Trimethylamine adsorbed on amorphous SiO₂ with 4.1 OH per 100 Å² of surface (1.45 nm² periodic slab model) was studied in optB88-vdW//r2SCAN+rVV10 (remark: not checked against measurements; one patch of a glass that a learned potential made; the slab has a lower form), where its E_ads of the molecule (negative = bound) equals -1.14 eV.

Butyl(dimethylamino)dimethylsilane adsorbed on amorphous Si3N4 with 4.3 NH2 and 4.3 NH per nm² (2.33 nm² cell) was studied in rev-vdW-DF2//r2SCAN+rVV10 (remark: not checked against measurements; one patch of a glass that a learned potential made; the slab has a lower form), where its E_ads of the molecule (negative = bound) equals -0.75 eV.

Within r2SCAN+rVV10, dicarbonyl(cyclopentadienyl)(ethyl)ruthenium adsorbed on a full inhibitor layer of acetylacetone (enol) (bound by Hacac → C5H7O2* + ½ H2; 2.5 per nm²) on bare ruthenium(0001) (1.57 nm² periodic slab model) (remark: not checked against measurements) is found to have an E_ads of the molecule (negative = bound) of -0.81 eV.